Computed values

The reaction [C5H7O2]* + Zr(NMe2)4 → NMe2* + [C5H7O2]Zr(NMe2)3* (Zr(NMe2)4 = tetrakis(dimethylamido)zirconium) at a full inhibitor layer of acetylacetone (enol) (bound by Hacac → C5H7O2* + ½ H2; 2.7 per nm²), less one molecule per cell, on clean copper (111) surface (1.48 nm² supercell, gas pressure 10 Pa) was studied in transition-state theory on rev-vdW-DF2//r2SCAN+rVV10 (remark: not checked against measurements; from a constrained structure, not a true saddle; with estimated vibrations), where its log10 of the gross forward rate per site in s⁻¹ at 250 °C, not corrected for the reverse reaction equals 4.1.

Within transition-state theory on r2SCAN+rVV10, the reaction MoO2Cl2 → MoO2Cl* + Cl* at a full inhibitor layer of thiophene (bound by thiophene → C4H4S*; 2.6 per nm²), less one molecule per cell, on bare Mo(110) (1.54 nm² cell, gas at 10 Pa) (remark: not checked against measurements; with estimated vibrations) is found to have a log10 of the gross forward rate per site in s⁻¹ at 400 °C, not corrected for the reverse reaction of 4.2.

The reaction pyridine → C5H5N(H)* (in which the surface's O-H bond parts, with what it took from the surface in brackets) on amorphous MoO3, OH coverage 4.1 nm⁻² (native MoOx model) (1.46 nm² supercell, gas pressure 10 Pa) was studied in transition-state theory on optB88-vdW//r2SCAN+rVV10 (remark: r2SCAN+rVV10 missed its lab check on sticking probabilities; no saddle was found; one patch of a glass that a learned potential made), where its log10 of the gross forward rate per site in s⁻¹ at 250 °C, not corrected for the reverse reaction equals 4.4.

The reaction O-H* + Mo(C6H6)2 → O-Mo(C6H6)(C6H6·H)* at a full inhibitor layer of (dimethylamino)trimethylsilane (bound by SiMe3(NMe2) + H* → SiC3H9* + C2H7N; 2.8 per nm²) on OH-terminated amorphous SiO2 (4.1 OH nm⁻²) (1.45 nm² supercell, gas pressure 10 Pa) was studied in transition-state theory on r2SCAN+rVV10 (remark: not checked against measurements; a spectator ligand has slipped on or left its metal; a structure isn't fully relaxed; one patch of a glass that a learned potential made; the slab has a lower form; with estimated vibrations), where its log10 of the gross forward rate per site in s⁻¹ at 250 °C, not corrected for the reverse reaction equals -27.1.

Within transition-state theory on HSE06-D3(BJ)//r2SCAN+rVV10, the reaction BuPO3H2 → PC4H10O3* + H* (BuPO3H2 = butylphosphonic acid) on OH-terminated amorphous HfO2 (6.7 OH nm⁻²) (1.19 nm² supercell, gas pressure 10 Pa) (remark: r2SCAN+rVV10 missed its lab check on sticking probabilities; no saddle was found; one patch of a glass that a learned potential made) is found to have a log10 of the gross forward rate per site in s⁻¹ at 250 °C, not corrected for the reverse reaction of 4.3.

Within transition-state theory on optB88-vdW//r2SCAN+rVV10, the reaction MoOCl4 → MoOCl3* + Cl* at a full inhibitor layer of pyridine (bound by pyridine → C5H4N* + ½ H2; 4.5 per nm²), less one molecule per cell, on clean TiN(100) (1.78 nm² supercell, gas pressure 10 Pa) (remark: not checked against measurements; no saddle was found; the products lie above the transition state; with estimated vibrations) is found to have a log10 of the gross forward rate per site in s⁻¹ at 400 °C, not corrected for the reverse reaction of 4.1.

The reaction ZrCl4 → ZrCl3* + Cl* on bare W(110) (1.13 nm² cell, gas at 10 Pa) was studied in transition-state theory on r2SCAN+rVV10 (remark: this method missed its lab check on sticking probabilities; no saddle was found; the adsorbed molecule has a nearly broken bond), where its log10 of the gross forward rate per site in s⁻¹ at 250 °C, not corrected for the reverse reaction equals 4.2.

Within transition-state theory on optB88-vdW//r2SCAN+rVV10, the reaction MoO2Cl2 → MoO2Cl* + Cl* at a full inhibitor layer of butanal (bound by butanal → C4H7O* + ½ H2; 3.8 per nm²), less one molecule per cell, on clean ruthenium (0001) surface (1.57 nm² supercell, gas pressure 10 Pa) (remark: not checked against measurements; the inhibitors move aside, over an unknown barrier; with estimated vibrations) is found to have a log10 of the gross forward rate per site in s⁻¹ at 400 °C, not corrected for the reverse reaction of 4.2.

Within transition-state theory on optB88-vdW//r2SCAN+rVV10, the reaction aniline → C6H7N(H)* (in which the surface's O-H bond parts, with what it took from the surface in brackets) on amorphous WO3 with 4.1 OH per nm² (a model of tungsten's native oxide) (1.46 nm² cell, gas at 10 Pa) (remark: r2SCAN+rVV10 missed its lab check on sticking probabilities; no saddle was found; one patch of a glass that a learned potential made) is found to have a log10 of the gross forward rate per site in s⁻¹ at 250 °C, not corrected for the reverse reaction of 4.4.